DFT results

Task: estimate the RPBE result for a (011)-oriented surface of La3Mn4Sn4 (Immm).
Answer: non-dissociative H2O adsorption energy with the RPBE functional -0.61 eV

Q: What does RPBE give for a (001)-oriented surface of Ti3Re2Ga (P4/mmm)?
A: The non-dissociative H2O adsorption energy with the RPBE functional is -0.52 eV.

Task: estimate the RPBE result for the (001) surface of ScRuSn (I4/mmm).
Answer: non-dissociative H2O adsorption energy with the RPBE functional -0.53 eV

Q: What does RPBE give for a (102)-oriented surface of Ir2ZnSi (P4/mmm)?
A: The non-dissociative H2O adsorption energy with the RPBE functional is -0.11 eV.

Q: What does RPBE give for a (112)-oriented surface of LiCu3 (I4/mmm)?
A: The non-dissociative H2O adsorption energy with the RPBE functional is -0.40 eV.

Q: What does RPBE give for a (11-20)-oriented surface of MnFeSi (P3m1)?
A: The non-dissociative H2O adsorption energy with the RPBE functional is -0.27 eV.

Q: What does RPBE give for a (110)-oriented surface of Heusler Ni2TaAl?
A: The non-dissociative H2O adsorption energy with the RPBE functional is -0.73 eV.

Q: What does RPBE give for a (101)-oriented surface of ScCoGe (Pnma)?
A: The non-dissociative H2O adsorption energy with the RPBE functional is -0.67 eV.

Q: What does RPBE give for a (001)-oriented surface of Zr4AlGe7 (I-4m2)?
A: The non-dissociative H2O adsorption energy with the RPBE functional is -0.27 eV.

Q: What does RPBE give for a (10-10)-oriented surface of Hf5Al3C (P6_3/mcm)?
A: The non-dissociative H2O adsorption energy with the RPBE functional is -0.62 eV.

Q: What does RPBE give for a (100)-oriented surface of Ti4C3N (Pm-3m)?
A: The non-dissociative H2O adsorption energy with the RPBE functional is -0.25 eV.

Q: What does RPBE give for the (102) surface of Co2ZnSi (P4/mmm)?
A: The non-dissociative H2O adsorption energy with the RPBE functional is -0.07 eV.

Q: What does RPBE give for a (10-10)-oriented surface of Zr2InN MAX phase?
A: The non-dissociative H2O adsorption energy with the RPBE functional is -0.55 eV.

Task: estimate the RPBE result for a (110)-oriented surface of Al2IrO6 (P4_2/mnm).
Answer: non-dissociative H2O adsorption energy with the RPBE functional -0.86 eV